DFT results

compound; space group; theory; remark; mixing energy relative to Cs2InBiI6 and Rb2InBiI6 in the R3 structure [meV atom⁻¹]
CsRbInBiI6; R3; HSE06 hybrid DFT; doubtful; 1.933